DFT results

Task: estimate the r2SCAN+D3(BJ)-ATM result for the La2InGe (010) surface in #38 (6.9 Å thick) (remark: doubtful: the cell's symmetry or starting geometry may have kept it from a lower structure).
Answer: work function 3.2 eV

Task: estimate the PBEsol result for the FeRhCu2 (100) surface in #119 (7.3 Å thick).
Answer: work function 4.7 eV

Q: What does HSE12 give for the CoAg (11-20) surface in #156 (8.1 Å thick) (remark: doubtful: the cells may be in different spin or electronic states, so their differences needn't come from the stated change)?
A: The work function is 4.0 eV.

Task: estimate the r2SCAN result for the (0001) surface of Ca2Pd6Si in R-3m (15.1 Å film).
Answer: work function 4.5 eV

Task: estimate the HSE06 result for the Au2SnSb (11-20) surface in #160 (8.3 Å thick).
Answer: work function 4.3 eV

Task: estimate the MS0 result for the (101) surface of Pt4Sn in I4/m (10.2 Å film).
Answer: work function 5.0 eV

Q: What does HISS give for a thin (001)-oriented layer of BaIrAs2 (~11 Å thick, indexed on the ordered crystal's axes)?
A: The work function is 3.5 eV.

Task: estimate the MS-PBEl result for the (001) surface of RuRh2 in I4/mmm (17.0 Å film).
Answer: work function 4.7 eV

Task: estimate the PBEsol result for the Sc3Pd7 (100) surface in #12 (7.0 Å thick).
Answer: work function 3.7 eV

Task: estimate the r2SCAN result for the LaPd2Sn2 (010) surface in #12 (10.2 Å thick).
Answer: work function 3.9 eV

Task: estimate the r2SCAN result for the Mg3ZnIn (100) surface in #12 (10.0 Å thick).
Answer: work function 3.5 eV

Q: What does optB88-vdW give for the CoNi2InSb (11-20) surface in #187 (8.2 Å thick)?
A: The work function is 4.5 eV.

Q: What does PBEsol give for the CaScZnGa (110) surface in #216 (7.3 Å thick)?
A: The work function is 3.6 eV.

Task: estimate the HSE12s result for the Y2Ta2C3 (001) surface in #12 (10.9 Å thick).
Answer: work function 3.9 eV

Task: estimate the r2SCAN+SOC result for the SrPtSb (11-20) surface in #187 (6.8 Å thick).
Answer: work function 3.8 eV

Task: estimate the HSE06 result for the Mg5Zr4 (101) surface in #139 (7.6 Å thick).
Answer: work function 3.6 eV

Q: What does WC give for the Pd5Sn (110) surface in #67 (6.8 Å thick)?
A: The work function is 5.0 eV.

Q: What does PBEsol give for the Ta5Co (100) surface in #12 (9.6 Å thick)?
A: The work function is 4.2 eV.

Q: What does r2SCAN+SOC give for the AuIn4Sb (11-20) surface in #166 (9.2 Å thick)?
A: The work function is 4.2 eV.

Q: What does r2SCAN give for the Cu3Au-type PtNi3 (311) surface (6.5 Å thick)?
A: The work function is 4.7 eV.

Task: estimate the PBEsol result for a thin (11-20)-oriented layer of PdNi (ca. 8 Å thick, outermost palladium exchanged for iron).
Answer: work function 4.3 eV

Q: What does rVV10 give for a two-dimensional (2D) nanosheet of TaMoS3Te in #10 (2-layer-thick film)?
A: The work function is 5.8 eV.

Q: What does PBEsol give for the AgSbSe (010) surface in #62 (10.7 Å thick)?
A: The work function is 4.8 eV.

Task: estimate the r2SCAN result for the (110) surface of MnCo2Ga8 in Cmmm (19.2 Å film) (remark: doubtful).
Answer: work function 4.5 eV

Task: estimate the r2SCAN result for the Mg4Rh2Ag3 (10-10) surface in #164 (7.7 Å thick).
Answer: work function 3.9 eV

Task: estimate the HSE06 result for a thin (111)-oriented layer of Y2Ni6B (~9 Å thick, indexed on the ordered crystal's axes).
Answer: work function 3.7 eV

Task: estimate the HSE06 result for a sheet of Nb2TiSe6.
Answer: work function 5.1 eV

Task: estimate the HSE06 result for the Ru5Pt (11-20) surface in #187 (6.8 Å thick).
Answer: work function 4.6 eV

Q: What does PBEsol give for the BaIrGa2 (11-20) surface in #166 (6.4 Å thick)?
A: The work function is 3.3 eV.

Task: estimate the r2SCAN+SOC result for the WPd3 (100) surface in #59 (6.8 Å thick).
Answer: work function 5.0 eV

Task: estimate the r2SCAN result for the LaScAgGa (110) surface in #216 (12.6 Å thick).
Answer: work function 3.1 eV

Q: What does LDA give for the HfNbMn2 (110) surface in #225 (8.7 Å thick)?
A: The work function is 4.6 eV.